Computed values

When the Hf-Co compound HfCo$_3$ in Cmcm is calculated with r2SCAN (remark: the magnetic order is undecided), the largest atomic moment is 1.51 μB, the magnetisation is 0.73 T, the size of the spin polarisation at Fermi level is 61 % and the lead of parallel spins over the best other order is 2.7 meV per magnetic atom. As measured, HfCo3 (C15, Fd-3m) has a saturation moment per atom of 0.09 μB.

When lithium niobium chromium boride (LiNbCrB$_6$) in P6$_3$/mmc (no spin) is calculated with r2SCAN, the density is 4.86 g/cm³, the cohesive energy is 5.89 eV/atom and the states at Fermi level is 0.073 per eV per atom.